{"compound": "MgCl2(10-14) facet", "system": "reaction Mg(CNCH3)* + CNCH3(g) → Mg(CNCH3)2* at a top Mg atom (originally bonded to 5 Cl), 1.56 nm² cell", "method": "ωB97M-V//r2SCAN+rVV10", "remark": "not checked against measurements; a state may be metastable", "energy of reaction for ligand uptake [eV]": -0.52}
{"compound": "regular Hf–O bond, near-interface, HfO2 on Ge(001)", "system": "1.8 Å into the amorphous HfO2 from interface 1, the upper (001) face of Ge against HfO2, total charge 0, reaction: among the atoms of Hf-O + H2O, a step that breaks Ge-Ge, O-Hf, O-Hf, Hf-O and O-H and forms Ge-O, Hf-O, Hf-O and O-H", "method": "RPBE", "remark": "one path at one site in one model; a more direct path may be much lower; an end point may not be fully relaxed; the path dips below its start; not checked against measurements", "forward barrier height [eV]": 1.65}